First-principles data

crystal  symmetry  case  method  average outward breathing displacement of the defect's nearest neighbours [angstrom]  maximum host-atom displacement Δr_max [angstrom]
tetragonal Ru-Co-Al compound Ru5CoAl6  P4/mmm  neutral Ru-site vacancy (V_Ru) (site 2 of 3), 24-site supercell  r2SCAN meta-GGA  -0.014  0.036
NbW2  P-3m1  neutral W-on-Nb antisite, 36-atom cell  r2SCAN meta-GGA  -0.016  0.025